* Cu3Al (space group Pmmn), free-standing 1.16 nm thick (010) film, with the a axis shorter than b, 9 atomic layers, both faces Al/Cu-terminated, 300 K, current along [100]: PBEsol on rescaled r²SCAN geometries (remark: not checked against measurements) ballistic-limit G/W (chemical potential shift Δμ = -0.2 eV) 14.7 G₀/nm, ballistic-limit G/W (chemical potential shift Δμ = -0.1 eV) 14.3 G₀/nm, ballistic-limit G/W (chemical potential shift Δμ = +0.1 eV) 13.3 G₀/nm, ballistic-limit G/W (chemical potential shift Δμ = +0.2 eV) 13.3 G₀/nm
* tantalum monocarbide (space group #225), suspended (111)-oriented film, 1.16 nm in thickness,, 9 atomic layers, both faces Ta-terminated, 300 K, current along [10-1]: r²SCAN (remark: not checked against measurements) ballistic conductance normalised to width 6.59 G₀/nm, specific ballistic conductance G_b/A 0.440 ×10¹⁵ S/m², ballistic conductance per area normalized to the bulk value 0.410, conductivity relative to bulk at the same constant relaxation time 0.173
* diplatinum silicide (space group #139), suspended (101)-oriented film, 1.65 nm in thickness,, 15 atomic layers, both faces Pt-terminated and cut 0.82 Å above the next Si layer, 300 K, current along [1-1-1]: PBEsol + non-self-consistent spin-orbit coupling on rescaled r²SCAN geometries (remark: not checked against measurements) ballistic conductance normalised to width 11.0 G₀/nm, specific ballistic conductance G_b/A 0.518 ×10¹⁵ S/m², ballistic conductance per area normalized to the bulk value 0.684, conductivity relative to bulk at the same constant relaxation time 0.495
* iridium monosilicide (space group #62), suspended (001)-oriented film, 1.26 nm in thickness,, 16 atomic layers, both faces Si-terminated and cut 0.89 Å above the next Ir layer, 300 K, current along [100]: PBEsol + non-self-consistent spin-orbit coupling on rescaled r²SCAN geometries (remark: not checked against measurements) ballistic conductance normalised to width 3.23 G₀/nm, specific ballistic conductance G_b/A 0.200 ×10¹⁵ S/m², ballistic conductance per area normalized to the bulk value 1.04, conductivity relative to bulk at the same constant relaxation time 0.733
* PtAl (space group #198), suspended (100)-oriented film, 1.22 nm in thickness,, 10 atomic layers, both faces Al/Pt-terminated and cut 0.92 Å above the next Al/Pt layer, with 4.2 N atoms/nm² adsorbed in an ordered layer on the top face, 300 K, current along the less conductive in-plane <100> axis: r²SCAN (remark: not checked against measurements; the adsorbed layer is unstable against desorbing as molecules) ballistic-limit G/W (chemical potential shift Δμ = -0.2 eV) 3.38 G₀/nm, ballistic-limit G/W (chemical potential shift Δμ = -0.1 eV) 3.24 G₀/nm, ballistic-limit G/W (chemical potential shift Δμ = +0.1 eV) 3.28 G₀/nm, ballistic-limit G/W (chemical potential shift Δμ = +0.2 eV) 3.87 G₀/nm
* Al3Hf (space group #139), suspended (112)-oriented film, 0.23 nm in thickness,, D022 structure, 1 atomic layer, 300 K, current along [11-1]: RPBE on rescaled r²SCAN geometries (remark: not checked against measurements; the relaxation wasn't fully converged; functionals differ widely on its moments) ballistic conductance normalised to width 3.01 G₀/nm, specific ballistic conductance G_b/A 0.981 ×10¹⁵ S/m², ballistic conductance per area normalized to the bulk value 2.07, conductivity relative to bulk at the same constant relaxation time 1.77
* Os2Al3 (space group #139), suspended (101)-oriented film, 3.09 nm in thickness,, 51 atomic layers, both faces Al-terminated and cut 0.59 Å above the next Al layer, 300 K, current along [1-1-1]: RPBE on rescaled r²SCAN geometries (remark: not checked against measurements; functionals differ widely on its moments) ballistic-limit G/W (chemical potential shift Δμ = -0.2 eV) 11.1 G₀/nm, ballistic-limit G/W (chemical potential shift Δμ = -0.1 eV) 8.99 G₀/nm, ballistic-limit G/W (chemical potential shift Δμ = +0.1 eV) 8.09 G₀/nm, ballistic-limit G/W (chemical potential shift Δμ = +0.2 eV) 7.04 G₀/nm
* Al3Ir (space group #194), suspended (11-20)-oriented film, 0.64 nm in thickness,, 3 atomic layers, 300 K, current along [1-100]: PBEsol on rescaled r²SCAN geometries (remark: not checked against measurements) ballistic-limit G/W (chemical potential shift Δμ = -0.2 eV) 3.80 G₀/nm, ballistic-limit G/W (chemical potential shift Δμ = -0.1 eV) 4.47 G₀/nm, ballistic-limit G/W (chemical potential shift Δμ = +0.1 eV) 4.18 G₀/nm, ballistic-limit G/W (chemical potential shift Δμ = +0.2 eV) 3.86 G₀/nm